Hf2 Pd3 Zn2 (C2/m, no. 12) by r2SCAN meta-GGA -> spectral width of the indefinite-permittivity range 0.00 eV, absorptive part ε2 of the interband dielectric function averaged from 800 to 2500 nm 42
ordered CaGa0.5Al0.5 (Cmcm, no. 63) by r2SCAN meta-GGA -> spectral width of the indefinite-permittivity range 0.00 eV, absorptive part ε2 of the interband dielectric function averaged from 800 to 2500 nm 25